Rb4AuH2F (space group No. 10) by r²SCAN+rVV10 => mean Bader charge (Rb) 0.80 e, mean Bader charge (Au) -0.78 e, mean Bader charge (H) -0.76 e, mean Bader charge (F) -0.89 e
barium strontium arsenide BaSr2As4 (space group No. 43) by r²SCAN+rVV10 => mean Bader charge (Ba) 1.30 e, mean Bader charge (Sr) 1.42 e, mean Bader charge (As) -1.04 e
Rh-Pd-Pt compound RhPd2Pt6 (space group No. 12) by DFT-r2SCAN => mean Bader charge (Rh) 0.25 e, mean Bader charge (Pd) 0.09 e, mean Bader charge (Pt) -0.07 e
C12H6N2O9Re2 (space group No. 2) by r²SCAN+rVV10 => mean Bader charge (Re) 1.21 e, mean Bader charge (C) 0.81 e, mean Bader charge (O) -1.19 e, mean Bader charge (N) -1.28 e, mean Bader charge (H) 0.19 e